Calculated properties

| Compound | Space group | System | Method | Result |
|---|---|---|---|---|
| Ti<sub>4</sub>Mo<sub>2</sub>AlSn | No. 166 | neutral Ti-on-Sn antisite, 32-atom cell, from the pure elements | PET-OMat-S (machine-learned potential) | formation energy 0.9 eV |
| TaNbN2 | P-6m2 | - | DFT-PBEsol | density of states within about 0.2 eV of the Fermi level 0.190 states/eV per atom; mean Fermi velocity 4.610 10⁵ m/s |